First-principles data

1. CuTi2O2(PO4)2 (space group P21/c): r²SCAN electron effective mass along b 15 mₑ, m_e* along c 21 mₑ
2. LaAgTe2 (lanthanum silver telluride) (space group P-421m, no. 113): r2SCAN+rVV10 m_e* (∥ ab) 0.40 mₑ, m_e* along c 0.33 mₑ
3. Cu4K4OCl10 (space group C2/c, no. 15): r²SCAN electron m* at 20° relative to the a axis 16 mₑ, electron effective mass along b 38 mₑ
4. CrCl2F (space group Immm, no. 71): r2SCAN+U+rVV10 effective electron mass in the a direction 0.80 mₑ, m_e* along c 2.7 mₑ, electron effective mass along b 25 mₑ
5. KTl3Cl4 (potassium thallium chloride) (space group Cmmm, no. 65): r2SCAN+rVV10 m_e* along c 0.31 mₑ, effective electron mass in the a direction 0.33 mₑ, electron effective mass along b 0.89 mₑ
6. Ga4CdSb4Se (space group R3m, no. 160): r2SCAN+rVV10 m_e* (∥ ab) 0.045 mₑ, m_e* along c 0.055 mₑ
7. silver bismuth sulfide (space group C2/c, no. 15): r²SCAN electron effective mass along b 0.31 mₑ, m_e* along c 0.45 mₑ, effective mass of electrons normal to the (100) plane 2.6 mₑ
8. LuBa2S3Br (space group P4/nmm, no. 129): r2SCAN+rVV10 m_e* (∥ ab) 0.26 mₑ
9. Sc3MoO7 (scandium molybdenum oxide) (space group C2221, no. 20): r2SCAN+U m_e* along c 0.91 mₑ, electron effective mass along b 1.5 mₑ, effective electron mass in the a direction 1.8 mₑ
10. C4H26B14N4O26 (space group P-1, no. 2): r2SCAN+rVV10 effective mass m_n* for electrons 9° away from [110] 0.83 mₑ, effective mass m_n* for electrons 7° away from [1−10] 1.0 mₑ, electron effective mass at 3° from the normal to the ab plane 1.1 mₑ
11. CaIn2S4 (space group Cccm): r²SCAN effective electron mass in the a direction 0.26 mₑ, m_e* along c 0.78 mₑ, electron effective mass along b 1.3 mₑ
12. PdGeF6 (space group P-31c, no. 163): r²SCAN m_e* (∥ ab) 25 mₑ
13. SrNiOsO6 (strontium nickel osmium oxide) (space group P312, no. 149): r2SCAN+U m_e* (∥ ab) 0.69 mₑ, m_e* along c 1.2 mₑ
14. (NH4)2Ni(H2P2O7)2·2H2O (space group P-1, no. 2): r2SCAN+U+rVV10 electron m* at 4° relative to the a axis 17 mₑ
15. CsPuHBr6 (space group P1): r2SCAN+rVV10 m_e* along c 9.2 mₑ
16. Ba2NCl (space group R-3m, no. 166): r2SCAN+rVV10 m_e* (∥ ab) 0.55 mₑ, m_e* along c 0.61 mₑ
17. Rb3AuS2 (space group R-3c): r2SCAN+rVV10 m_e* (∥ ab) 0.93 mₑ, m_e* along c 0.30 mₑ
18. Cr3Mn3Te2O16 (space group P1, no. 1): r2SCAN+U effective mass m_n* for electrons 5° away from [10−1] 1.4 mₑ, effective mass m_n* for electrons 31° away from [1−10] 1.7 mₑ, m_e* at 23° from b 10 mₑ
19. PdP3O9 (space group P-1, no. 2): r²SCAN effective mass m_n* for electrons 11° away from [111] 8.4 mₑ, effective mass m_n* for electrons 32° away from [1−1−1] 24 mₑ
20. CaRhIrO6 (calcium rhodium iridium oxide) (space group P-31c, no. 163): r²SCAN m_e* (∥ ab) 5.7 mₑ, m_e* along c 5.6 mₑ
21. RbClF2 (space group P63/mmc): r²SCAN m_e* (∥ ab) 2.3 mₑ, m_e* along c 1.0 mₑ
22. KHgCoCl5 (potassium mercury cobalt chloride) (space group C2/c, no. 15): r2SCAN+U+rVV10 electron effective mass at 13° from the c axis 0.59 mₑ, electron effective mass along b 0.98 mₑ, m_e* (13° from a*) 1.4 mₑ
23. CrKP2Se5S2 (space group C2, no. 5): r2SCAN+rVV10 electron effective mass along b 2.1 mₑ, effective mass m_n* for electrons 9° away from [10−1] 22 mₑ, effective mass m_n* for electrons 8° away from [101] 26 mₑ
24. LiVO2 (lithium vanadium oxide) (space group C2/m, no. 12): r2SCAN+U m_e* (3° from a*) 2.1 mₑ, electron effective mass along b 3.6 mₑ, electron effective mass at 3° from the c axis 5.0 mₑ